Simulation summary

Ir2Ga (P2/m) | r²SCAN | volume 14.1 Å³/atom
CaTeO4 (calcium tellurate) (Pbcn) | r²SCAN | density 4.63 g/cm³ | energy above competing phases -49 meV/atom | cohesive energy 4.58 eV/atom
BiMgSbO6 (P-42_1m) | r2SCAN+rVV10 | density 7.03 g/cm³ | energy above competing phases 14 meV/atom | cohesive energy 4.43 eV/atom
Ge11TcTe8Se4 (P3m1) | r2SCAN+rVV10 | density 6.20 g/cm³ | cohesive energy 3.44 eV/atom
Si2As4Se (Pnma) | HSE06+D3 | calculated band gap 0.85 eV
Li6Be2O5 (C2), neutral Be vacancy | r²SCAN | change of the net moment by a vacancy 2 μB
Ta3O6N (Cm) | HSE | volume 13.7 Å³/atom
Hg2GeTe3Se (P-4), interstitial Cu | r²SCAN (remark: in a cell of 28 atoms, may include the filling of a band) | binding energy of one added Cu atom -0.33 eV
CuS (cupric sulfide) (Pbca) | HSE | calculated band gap 1.56 eV
Sc2Si2O7 (scandium pyrosilicate) (P4_12_12) | HSE | calculated least direct gap 6.59 eV
SrB4N5H (P2_1/c) | r²SCAN | share of the equilibrium shape on its main form of face 36 % | flatness of the equilibrium shape 1.52
Al31VTe18S30 (P1) | r²SCAN (remark: the magnetic order is undecided) | largest atomic moment 1.79 μB | magnetisation 0.01 T | lead of parallel spins over the best other order 0.0 meV per magnetic atom
Hf2TaO5N (Pca2_1) | HSE06 (on a learned potential's structures, which DFT didn't relax again where its forces were small, with any size correction from that potential's own relaxations, and in HSE06's lattice) | migration barrier for interstitial Cu along the easiest path, by HSE06 0.31 eV
SrHf(BO3)2 (R-3) | HSE | calculated band gap 7.10 eV
NaSr4SiS4 (P-42m) | HSE | calculated band gap 0.70 eV
ZnThN2 (P3m1) | r2SCAN, without spin-orbit coupling, over all directions | electron effective mass 0.38 m_e